DFT results

Within GGA-PBEsol, LiCuBi₂O₆ (R32) is found to have a D(E) averaged from about 0.4 eV below to about 0.4 eV above E_F of 0.338 states/eV per atom.
Within GGA-PBE, ordered Hf₀.₅Ti₀.₅Si₂ (P2/c) is found to have a D(E) averaged from about 0.4 eV below to about 0.4 eV above E_F of 0.320 states/eV per atom.
A neutral Nb vacancy defect in ordered Ba₀.₅Sr₀.₅NbO₃ (P4/mmm) (cell size N_atoms = 30) was studied in DFT-LDA, where its D(E) averaged from about 0.4 eV below to about 0.4 eV above E_F equals 0.106 states/eV per atom.
Within r2SCAN+rVV10, Ir3Ge7-type Mo₃Sb₇ is found to have a D(E) averaged from about 0.4 eV below to about 0.4 eV above E_F of 0.816 states/eV per atom.
Within GGA-PBEsol, neutral interstitial N in rutile VO₂ (P4₂/mnm) (cell size N_atoms = 24) is found to have a D(E) averaged from about 0.4 eV below to about 0.4 eV above E_F of 0.502 states/eV per atom, a degree of spin polarisation around E_F of 61.11 %, a net μ_spin per cell of 6.591 μ_B and a highest spin moment of any atom of 1.048 μ_B.
NiZnAl₄ (I422) was studied in GGA-PBEsol, where its D(E) averaged from about 0.4 eV below to about 0.4 eV above E_F equals 0.343 states/eV per atom.
A two-dimensional crystal of GeTeSe was studied in GGA-PBEsol, where its D(E) averaged from about 0.4 eV below to about 0.4 eV above E_F equals 0.486 states/eV per atom.
Fe substituting for Co in CoNi2S4 (Fddd) (1 in 4) was studied in RPBE (remark: doubtful), where its D(E) averaged from about 0.4 eV below to about 0.4 eV above E_F equals 0.511 states/eV per atom.
Neutral antisite Ge on the C sublattice in Ge₃C (R3m) (cell size N_atoms = 28) was studied in GGA-PBEsol, where its D(E) averaged from about 0.4 eV below to about 0.4 eV above E_F equals 0.154 states/eV per atom.
An As-on-P substitution in LiFeP (P4/nmm) (1 out of 8) was studied in GGA-PBEsol, where its D(E) averaged from about 0.4 eV below to about 0.4 eV above E_F equals 0.531 states/eV per atom.
Within GGA-PBE, a C-on-O substitution (site 1 of 3) in BaAl₅O₉ (P6₃/mmc) (1 out of 18) is found to have a D(E) averaged from about 0.4 eV below to about 0.4 eV above E_F of 0.384 states/eV per atom.
An O-on-N substitution (next to 6 Nb) in Nb₂WCN₂ (P3m1) (1 out of 8) was studied in PW91, where its D(E) averaged from about 0.4 eV below to about 0.4 eV above E_F equals 0.129 states/eV per atom.
Fe₂PtNi₉ (P4/mmm) was studied in PW91, where its D(E) averaged from about 0.4 eV below to about 0.4 eV above E_F equals 1.046 states/eV per atom, its degree of spin polarisation around E_F equals -50.77 % and its highest spin moment of any atom equals 2.822 μ_B.
Within GGA-PBEsol, Sn substituting for N in Ga2NAs (R3m) (1 in 7) is found to have a D(E) averaged from about 0.4 eV below to about 0.4 eV above E_F of 0.145 states/eV per atom.
The neutral N self-interstitial in TaNb₂N₃ (P6̄m2) (cell size N_atoms = 24) was studied in LAK (remark: doubtful), where its D(E) averaged from about 0.4 eV below to about 0.4 eV above E_F equals 0.186 states/eV per atom.
Within PBE+D3(BJ), a neutral Mo-on-V antisite in MoVS2Te2 (P3m1) (24-atom cell) (remark: doubtful) is found to have a D(E) averaged from about 0.4 eV below to about 0.4 eV above E_F of 0.343 states/eV per atom and a degree of spin polarisation around E_F of -22.56 %.
A Fe-on-Al substitution (next to 5 Al and 6 Cu) in η2-AlCu (1 out of 15) was studied in r2SCAN meta-GGA, where its D(E) averaged from about 0.4 eV below to about 0.4 eV above E_F equals 0.237 states/eV per atom, its degree of spin polarisation around E_F equals -12.27 %, its net μ_spin per cell equals 2.954 μ_B and its highest spin moment of any atom equals 2.863 μ_B.
Within GGA-PBEsol, neutral antisite La on the Fe sublattice in SrLaFe₂O₆ (R32) (cell size N_atoms = 40) is found to have a D(E) averaged from about 0.4 eV below to about 0.4 eV above E_F of 0.362 states/eV per atom, a degree of spin polarisation around E_F of -59.18 %, a net μ_spin per cell of 21.34 μ_B and a highest spin moment of any atom of 2.756 μ_B.
HfV2H4 (I41/a) was studied in GGA-PBE, where its D(E) averaged from about 0.4 eV below to about 0.4 eV above E_F equals 0.491 states/eV per atom.
Within PW91, RuOs (C2/m) is found to have a D(E) averaged from about 0.4 eV below to about 0.4 eV above E_F of 0.734 states/eV per atom.
Within GGA-PBE, C15 YIr₂ (Fd3̄m) (remark: doubtful: the average over energy may be far from the value at the Fermi level itself, and can even change the other way) is found to have a D(E) averaged from about 0.4 eV below to about 0.4 eV above E_F of 0.719 states/eV per atom.
Within r2SCAN+SOC, a Pb-on-Sn substitution in Th₂Sn₃Bi₃ (R3̄m) (1 out of 12) is found to have a D(E) averaged from about 0.4 eV below to about 0.4 eV above E_F of 0.587 states/eV per atom.
A vanadium-on-Nb substitution in ordered Ta₀.₅Nb₀.₅C (P6̄m2) (1 out of 8) was studied in r2SCAN meta-GGA, where its D(E) averaged from about 0.4 eV below to about 0.4 eV above E_F equals 0.384 states/eV per atom.
A neutral Ru vacancy defect in V₂MoRu (Fm3̄m) (cell size N_atoms = 32) was studied in DFT-LDA, where its D(E) averaged from about 0.4 eV below to about 0.4 eV above E_F equals 0.694 states/eV per atom.
TaSi₄C₅ (R3m) was studied in r2SCAN meta-GGA (remark: doubtful: the average over energy may be far from the value at the Fermi level itself, and can even change the other way), where its D(E) averaged from about 0.4 eV below to about 0.4 eV above E_F equals 0.184 states/eV per atom.
the α-Zr (112̄0) surface (P6₃/mmc) (film thickness 8.0 Å) was studied in DFT-LDA, where its D(E) averaged from about 0.4 eV below to about 0.4 eV above E_F equals 1.484 states/eV per atom.
Within revPBE, NbWSe₂Te₂ (P3m1) (remark: doubtful) is found to have a D(E) averaged from about 0.4 eV below to about 0.4 eV above E_F of 0.456 states/eV per atom.
Within AM05, YAgMg (P6̄2m) is found to have a D(E) averaged from about 0.4 eV below to about 0.4 eV above E_F of 0.874 states/eV per atom.
Pt₃TeSe₅ (P3m1) was studied in DFT-LDA, where its D(E) averaged from about 0.4 eV below to about 0.4 eV above E_F equals 0.327 states/eV per atom.
A neutral Ir vacancy defect in WIrO₄ (I4₁md) (cell size N_atoms = 24) was studied in GGA-PBEsol, where its D(E) averaged from about 0.4 eV below to about 0.4 eV above E_F equals 0.293 states/eV per atom.
Within vdW-DF-cx, As substituting for Se (site 4 of 4) in Zr2SSe2Te (P3m1) (1 in 12) (remark: doubtful) is found to have a D(E) averaged from about 0.4 eV below to about 0.4 eV above E_F of 0.463 states/eV per atom.
Within r2SCAN meta-GGA, Hf₃TaNb₂N₆ (P3m1) is found to have a D(E) averaged from about 0.4 eV below to about 0.4 eV above E_F of 0.278 states/eV per atom.